oxygen vacancy in amorphous InGaZnO4 (cooling rate 3 K/ps), 168-atom model no. 5 | DD-PBE0 (remark: a learned potential made the glass; not checked against measurements) | defect level +2/0 below E_C (positive = below the CBM), with each charge state at its minimum-energy site 0.16 eV